| crystal | system | functional | r(O-Cu) at the TS, bond formed [Å] | r(H-O) at the TS, bond formed [Å] | hydrogen-oxygen distance in the transition-state geometry, for the bond that breaks [Å] | lower bound for the TS imaginary mode (magnitude) [cm-1] |
|---|---|---|---|---|---|---|
| adsorbate-free Cu₂O(111) | ligand transfer O* + Hacac → O-H* + acac*, which hands acac to a top Cu atom (originally bonded to 1 O), surface unit cell of 1.24 nm² | r²SCAN+rVV10 | 1.83 | 1.19 | 1.22 | 387 |